{"formula": "La3BiPN", "sg": "P21/m, #11", "xc": "r2SCAN+rVV10", "reflectance at a wavelength of 450 nm [%]": 34, "reflectance at a wavelength of 550 nm [%]": 35, "reflectance at a wavelength of 633 nm [%]": 35, "reflectance at a wavelength of 650 nm [%]": 35}
{"formula": "Ca3Pt2Zn2As4", "sg": "P-3m1", "xc": "DFT-r2SCAN", "reflectance at a wavelength of 450 nm [%]": 34, "reflectance at a wavelength of 550 nm [%]": 29, "reflectance at a wavelength of 633 nm [%]": 37, "reflectance at a wavelength of 650 nm [%]": 40}
{"formula": "In2Al", "sg": "C2/c, #15", "xc": "DFT-r2SCAN", "reflectance at a wavelength of 450 nm [%]": 89, "reflectance at a wavelength of 550 nm [%]": 89, "reflectance at a wavelength of 633 nm [%]": 89, "reflectance at a wavelength of 650 nm [%]": 89}
{"formula": "La10Ga5Br4", "sg": "I4/mcm", "xc": "r2SCAN+rVV10", "reflectance at a wavelength of 450 nm [%]": 50, "reflectance at a wavelength of 550 nm [%]": 52, "reflectance at a wavelength of 633 nm [%]": 52, "reflectance at a wavelength of 650 nm [%]": 51}
{"formula": "LaHfAu2Ga2", "sg": "P-6m2, #187", "xc": "DFT-r2SCAN", "reflectance at a wavelength of 450 nm [%]": 43, "reflectance at a wavelength of 550 nm [%]": 46, "reflectance at a wavelength of 633 nm [%]": 47, "reflectance at a wavelength of 650 nm [%]": 48}
{"formula": "PuRu3C", "sg": "Pm-3m, #221", "xc": "DFT-r2SCAN", "reflectance at a wavelength of 450 nm [%]": 46, "reflectance at a wavelength of 550 nm [%]": 53, "reflectance at a wavelength of 633 nm [%]": 54, "reflectance at a wavelength of 650 nm [%]": 53}
{"formula": "MgCu3Ga3", "sg": "R-3", "xc": "DFT-r2SCAN", "reflectance at a wavelength of 450 nm [%]": 61, "reflectance at a wavelength of 550 nm [%]": 52, "reflectance at a wavelength of 633 nm [%]": 46, "reflectance at a wavelength of 650 nm [%]": 45}
{"formula": "CeRh3B", "sg": "Pm-3m, #221", "xc": "DFT-r2SCAN", "reflectance at a wavelength of 450 nm [%]": 60, "reflectance at a wavelength of 550 nm [%]": 52, "reflectance at a wavelength of 633 nm [%]": 56, "reflectance at a wavelength of 650 nm [%]": 55}
{"formula": "Ba2Pd4AuSb3", "sg": "P-4m2", "xc": "DFT-r2SCAN", "reflectance at a wavelength of 450 nm [%]": 32, "reflectance at a wavelength of 550 nm [%]": 45, "reflectance at a wavelength of 633 nm [%]": 49, "reflectance at a wavelength of 650 nm [%]": 49}
{"formula": "TbCoSi3", "sg": "I4mm, #107", "xc": "DFT-r2SCAN", "reflectance at a wavelength of 450 nm [%]": 55, "reflectance at a wavelength of 550 nm [%]": 55, "reflectance at a wavelength of 633 nm [%]": 58, "reflectance at a wavelength of 650 nm [%]": 58}
{"formula": "NiRh2Zn4", "sg": "I4/mmm, #139", "xc": "DFT-r2SCAN", "reflectance at a wavelength of 450 nm [%]": 54, "reflectance at a wavelength of 550 nm [%]": 61, "reflectance at a wavelength of 633 nm [%]": 62, "reflectance at a wavelength of 650 nm [%]": 63}
{"formula": "Pd3Pt4In2", "sg": "C2/m, #12", "xc": "DFT-r2SCAN", "reflectance at a wavelength of 450 nm [%]": 58, "reflectance at a wavelength of 550 nm [%]": 65, "reflectance at a wavelength of 633 nm [%]": 67, "reflectance at a wavelength of 650 nm [%]": 67}
{"formula": "Nb2N", "sg": "Pnnm, #58", "xc": "DFT-r2SCAN", "reflectance at a wavelength of 450 nm [%]": 49, "reflectance at a wavelength of 550 nm [%]": 52, "reflectance at a wavelength of 633 nm [%]": 52, "reflectance at a wavelength of 650 nm [%]": 52}
{"formula": "CrFe2Co", "sg": "P4/mmm", "xc": "DFT-r2SCAN", "reflectance at a wavelength of 450 nm [%]": 64, "reflectance at a wavelength of 550 nm [%]": 65, "reflectance at a wavelength of 633 nm [%]": 63, "reflectance at a wavelength of 650 nm [%]": 63}
{"formula": "Pt2AgAu", "sg": "R-3m, #166", "xc": "DFT-r2SCAN", "reflectance at a wavelength of 450 nm [%]": 56, "reflectance at a wavelength of 550 nm [%]": 61, "reflectance at a wavelength of 633 nm [%]": 64, "reflectance at a wavelength of 650 nm [%]": 65}
{"formula": "Sc2AsS", "sg": "P63/mmc, #194", "xc": "DFT-r2SCAN", "reflectance at a wavelength of 450 nm [%]": 28, "reflectance at a wavelength of 550 nm [%]": 28, "reflectance at a wavelength of 633 nm [%]": 27, "reflectance at a wavelength of 650 nm [%]": 27}
{"formula": "Ba2RhZn4", "sg": "I4/mmm, #139", "xc": "DFT-r2SCAN", "reflectance at a wavelength of 450 nm [%]": 37, "reflectance at a wavelength of 550 nm [%]": 37, "reflectance at a wavelength of 633 nm [%]": 37, "reflectance at a wavelength of 650 nm [%]": 37}
{"formula": "LaZn12", "sg": "I4/mmm, #139", "xc": "DFT-r2SCAN", "reflectance at a wavelength of 450 nm [%]": 74, "reflectance at a wavelength of 550 nm [%]": 73, "reflectance at a wavelength of 633 nm [%]": 70, "reflectance at a wavelength of 650 nm [%]": 69}
{"formula": "BaMgRuGa2", "sg": "P4/mmm, #123", "xc": "DFT-r2SCAN", "reflectance at a wavelength of 450 nm [%]": 44, "reflectance at a wavelength of 550 nm [%]": 40, "reflectance at a wavelength of 633 nm [%]": 38, "reflectance at a wavelength of 650 nm [%]": 38}
{"formula": "Pt7Bi", "sg": "Fm-3m", "xc": "DFT-r2SCAN", "reflectance at a wavelength of 450 nm [%]": 58, "reflectance at a wavelength of 550 nm [%]": 58, "reflectance at a wavelength of 633 nm [%]": 60, "reflectance at a wavelength of 650 nm [%]": 60}
{"formula": "Ca2ScPd9", "sg": "P4/mmm", "xc": "DFT-r2SCAN", "reflectance at a wavelength of 450 nm [%]": 55, "reflectance at a wavelength of 550 nm [%]": 50, "reflectance at a wavelength of 633 nm [%]": 52, "reflectance at a wavelength of 650 nm [%]": 51}
{"formula": "MgZr5Ru6", "sg": "Immm, #71", "xc": "DFT-r2SCAN", "reflectance at a wavelength of 450 nm [%]": 49, "reflectance at a wavelength of 550 nm [%]": 47, "reflectance at a wavelength of 633 nm [%]": 51, "reflectance at a wavelength of 650 nm [%]": 51}
{"formula": "Cr3MnAl2", "sg": "P4mm, #99", "xc": "DFT-r2SCAN", "reflectance at a wavelength of 450 nm [%]": 51, "reflectance at a wavelength of 550 nm [%]": 52, "reflectance at a wavelength of 633 nm [%]": 51, "reflectance at a wavelength of 650 nm [%]": 51}
{"formula": "SrCoGa", "sg": "P4/nmm, #129", "xc": "r2SCAN+rVV10", "reflectance at a wavelength of 450 nm [%]": 43, "reflectance at a wavelength of 550 nm [%]": 50, "reflectance at a wavelength of 633 nm [%]": 55, "reflectance at a wavelength of 650 nm [%]": 54}